Q: What does HSE06@PBE give for an isolated sheet of monoclinic Sn2SSe3 (space group Pc) (2-layer) (remark: doubtful)?
A: The E_vac − E_CBM is 4.95 eV.